DFT results

Crystal & Theory & Remark & Refractive index at 1550 nm \\
\hline
a-As$_{28}$Sb$_{5}$Te$_{37}$Se$_{30}$ & r2SCAN with HSE06's shift & a learned potential made the glass & 3.814 \\